Calculated properties

formula & space group & system & method & remark & ΔHf [eV atom⁻¹] \\
\hline
GaMnB & C2/m, no. 12 & - & PET-OMat-S (machine-learned potential) & - & -0.16 \\
GaInSeS & P3m1 & - & SevenNet-0+D3(BJ) (machine-learned potential) & - & -0.58 \\
Ir₂VTa & P4/mmm, no. 123 & 1/1 superlattice & RPA@r2SCAN & - & -0.59 \\
AgBaSb & P6₃/mmc, no. 194 & - & r2SCAN meta-GGA & - & -0.93 \\
quaternary Heusler MnFeCoGa & F-43m & 1 + 1 superlattice & PET-OMat-S (machine-learned potential) & - & -0.14 \\
ordered TaAs₀.₅P₀.₅ & Pmm2, no. 25 & 2/2 superlattice & r2SCAN meta-GGA & - & -0.81 \\
MnMoCo2Ni4 & P4/mmm & 1 + 1 superlattice & PET-OMat-S (machine-learned potential) & - & -0.05 \\
CoNiFeCu & Pmn21 & 2 + 2 superlattice & DFT (PBEsol) & - & 0.08 \\
Rh₂TiSi & I4/mmm, no. 139 & - & r2SCAN meta-GGA & - & -0.95 \\
SnCs₂GeCl₂Br₄ & Cm, no. 8 & 1/1 superlattice & PBEsol+D3(BJ) & doubtful: it includes the strain energy of another functional's geometry & -1.48 \\
SnZn₃Co₂MgSi & P3m1, no. 156 & 2/2 superlattice & MACE-MPA-0 (machine-learned potential) & - & -0.09 \\
CdZnMg₂SSe₃ & Cm, no. 8 & 2/2 superlattice & HSE06 hybrid DFT & - & -1.13 \\
Ga₂InAuLa & Imm2, no. 44 & - & DFT (PBEsol) & - & -0.63 \\
MoVHf₈ & P2₁/m, no. 11 & 2/2 superlattice & r2SCAN meta-GGA & - & 0.06 \\
CoSiGe & P4/nbm, no. 125 & 2/2 superlattice & r2SCAN meta-GGA & - & -0.07 \\
ordered Sn₀.₅Si₀.₅O₂ & Cmmm, no. 65 & - & LAK & doubtful: it includes the strain energy of another functional's geometry & -2.27 \\